formula; symmetry; case; functional; remark; result
L12 Zr₃Al; -; r2SCAN structure; r2SCAN + Boltzmann transport with a constant mean free path; "this method missed its lab check; the mean Hall coefficient's sign depends on the scattering that is assumed"; ordinary Hall coefficient R_0 in the weak-field limit at 295 K (negative for electron-like carriers) 3.45 ×10⁻¹⁰ m³/C
BCl₃ on bare C-type (bixbyite) In₂O₃(111); -; coverage 0.56 per nm², reacted: split into BCl2 (on O) and Cl (on In), 1 B-Cl bond opened; HSE06-D3//r2SCAN+rVV10; "not checked against measurements; other products may be lower"; adsorption energy with surface reaction, referenced to the gas-phase molecule (exothermic negative) -3.47 eV
CuAl2; I4/mcm; Fe on Cu's site; GGA-PBEsol; it's magnetic in only some functionals; on-site magnetic moment of the Fe point defect, component along the net moment of the supercell 0.00 μ_B
neutral hydrolysis of the Si–C bond of the SiC or SiCO model cluster Si(OH)F₂-CH₂SiH₃ in water; -; 3 further explicit waters, in pure water, associative path; r2SCAN-D4/SMD//B3LYP-D4; "this method missed its lab check; the change with temperature is unreliable"; "log10 k (Eyring, per bond, k in s⁻¹, 80 °C, pure water) -9.8; log10 k (Eyring, per bond, k in s⁻¹, 160 °C, pure water) -7.2"